Calculations on a complex of a Zr-on-Hf substitution and a Ti-on-Hf substitution in m-HfO2 (charge -2, spin 1, about C1 symmetry, nucleus: Zr with 7 O at 1.96 to 2.31 Å, part of the defect, 3.91 Å from the atom with the most spin) with r2SCAN on HSE06 geometries (remark: hardly checked against measurements for such a metal; the isotropic part lacks core polarization; in a test radical the isotropic part was over 25% off the all-electron value) yield an axial hyperfine parameter b of ⁹¹Zr (defined by A∥ = a + 2b) of 0.59 MHz. Calculations on a single Au adatom on Ru(0001) under 3% of biaxial tension with transition-state theory on PBEsol with r2SCAN+rVV10's prefactor (remark: not checked against measurements) yield a rate constant k_hop(25 °C) per path, easiest direction of 7e+09 s⁻¹ and a rate constant k_hop(100 °C) per path, easiest direction of 1.9e+10 s⁻¹.